Calculated properties

Within PBE+D3, a 2D sheet of Bi1 Ca1 F1 S2 (P4/nmm, tetragonal) (1 layer) is found to have an electron affinity of 4.21 eV. Within r2SCAN, the (010) surface of MgCd3O4 (Cm) (7.1 Å film) is found to have an electron affinity of 4.59 eV. the (11-20) As2 Ca1 Cd2 surface (P-3m1, trigonal) (8.9 Å film) was studied in PBE, where its electron affinity equals 3.87 eV. Within PBEsol+D3(BJ), the (11-20) As2 K4 Zn1 surface (R-3m, rhombohedral) (11.4 Å film) is found to have an electron affinity of 1.66 eV.